formula & space group & case & functional & tensile surface stress τ averaged over in-plane directions [N/m] \\
\hline
La6P5F & C2/m & (131) surface, ending in La6P5F over La6P5F & r2SCAN+rVV10 & 0.7 \\
Ni$_9$AlB$_8$(001) surface & Cmcm & outermost layer a half layer of Ni, subsurface 2 B & DFT (r2SCAN) & 4.0 \\
Hf4TiN5 & I4/m & (310) surface, ending in Hf4TiN5 over Hf4TiN5 & DFT (r2SCAN) & 4.5 \\
Y$_5$Ru$_2$(110) surface & C2/c & outermost layer Y, subsurface Ru & DFT (r2SCAN) & 0.0 \\
CaFe$_2$As$_2$ (Ca122) & I4/mmm & (101)-oriented surface, outermost layer As, subsurface Fe & DFT (r2SCAN) & 0.2 \\
Hf$_2$AlSi$_2$(121) surface & Immm & outermost layer Hf, subsurface Si & DFT (r2SCAN) & 1.4 \\
ZrTiO$_4$ (zirconium titanate) & P2/c & (010)-oriented surface, outermost layer 2 O, subsurface Zr & DFT (r2SCAN) & 2.1 \\
LaFe$_2$Si$_2$(101) surface & I4/mmm & outermost layer Si, subsurface Fe & DFT (r2SCAN) & 0.1 \\